We ran r²SCAN+U on the (111) face of Mg5NiO6 (C2/m, No. 12) (Mg2O2-terminated, with MgNiO2 beneath) and found that its surface energy is 1.80 J/m². We ran DFT (r2SCAN) on the (10-12) face of Sr3HfTi2O9 (P-3m1, No. 164) (terminated by a half layer of O, with Sr3HfTi2O3 beneath) and found that its surface energy is 1.30 J/m². When the (100) face of TiNiCuIn (F-43m, No. 216) (terminated by a half layer of NiCu, with TiIn beneath) is calculated with DFT (r2SCAN), the surface energy is 2.09 J/m². We ran r²SCAN+rVV10 on the (10-1) surface of Sc2Te3 (C2/m) (ending in Sc2Te3 over Sc2Te3) and found that its surface energy is 0.51 J/m². When the (110) face of KCdGeAs2 (P-1, No. 2) (Cd-terminated, with As beneath) is calculated with r²SCAN+rVV10, the surface energy is 0.44 J/m². We ran r²SCAN+rVV10 on the (010) surface of La6OsI10 (P-1) (ending in I over I and LaI) and found that its surface energy is 0.16 J/m². We ran DFT (r2SCAN) on the (100) face of protactinium (I4/mmm, No. 139) (terminated by a half layer of Pa, with Pa beneath) and found that its surface energy is 1.85 J/m². We ran DFT (r2SCAN) on the (110) face of beta-potassium borohydride (terminated by 2 H, with KB beneath) and found that its surface energy is 0.13 J/m². When the (111) face of cesium hexachlorotungstate(V) (C2/c, No. 15) (Cl-terminated, with Cl, Cl, Cl and Cs beneath) is calculated with r²SCAN+U+rVV10, the surface energy is 0.15 J/m². When the (101) face of Au2Be (I4/mmm, No. 139) (terminated by a half layer of Be, with Au beneath) is calculated with DFT (r2SCAN), the surface energy is 1.10 J/m². When the (10-11) face of C14 TiZn2 (terminated by a half layer of Zn, with 2 Zn beneath) is calculated with DFT (r2SCAN), the surface energy is 1.81 J/m². When the (100) face of La2CuSbS5 (Ima2, No. 46) (terminated by a half layer of LaSbS, with 2 S beneath) is calculated with DFT (r2SCAN), the surface energy is 0.71 J/m². We ran DFT (r2SCAN) on the (10-11) face of C14 Laves phase TiCr2 (terminated by a half layer of Cr, with TiCr beneath) and found that its surface energy is 3.23 J/m². When the (100) face of Rh2Sn (Pnma, No. 62) (Rh-terminated, with Rh and Sn beneath) is calculated with DFT (r2SCAN), the surface energy is 1.62 J/m². We ran DFT (r2SCAN) on the (100) face of barium hydroxybromide (Pnma, No. 62) (H-terminated, with Ba beneath) and found that its surface energy is 0.33 J/m². We ran r²SCAN+rVV10 on the (20-3) face of tin(II) oxalate (C2/c, No. 15) (O-terminated, with C beneath) and found that its surface energy is 0.55 J/m². When the (110) face of germanium-I (terminated by a half layer of Ge, with Ge beneath) is calculated with DFT (r2SCAN), the surface energy is 1.35 J/m². In the lab, Ge (Fd-3m) shows a surface energy of 1.06 J/m² ({111} implied). We ran DFT (r2SCAN) on the (001) face of calcium pyroborate (P2_1/c, No. 14) (O-terminated, with Ca beneath) and found that its surface energy is 1.14 J/m². When the (100) surface of BaBi2S4 (Cmcm) (ending in BaBi2S4 over BaBi2S4) is calculated with r²SCAN+rVV10, the surface energy is 0.66 J/m². We ran DFT (r2SCAN) on the (01-12) face of Sr3IrO6 (R-3, No. 148) (Sr-terminated, with 2 O, Sr and 2 O beneath) and found that its surface energy is 0.91 J/m². When the (010) face of barium manganese fluoride (Cmc2_1, No. 36) (F-terminated, with F and Ba beneath) is calculated with r²SCAN+U, the surface energy is 0.38 J/m². We ran r²SCAN+U on the (110) face of NiSb2F8 (C2/c, No. 15) (terminated by 2 F, with Sb beneath) and found that its surface energy is 0.16 J/m². We ran r²SCAN+U on the (01-12) surface of NiRuF6 (R-3) (ending in half a plane of F over 2 F, NiRu, 2 F, 2 F and 2 F) and found that its surface energy is 0.37 J/m². When the (011) face of zinc hexafluoroantimonate (P-1, No. 2) (F-terminated, with F and F beneath) is calculated with r²SCAN+rVV10, the surface energy is 0.30 J/m².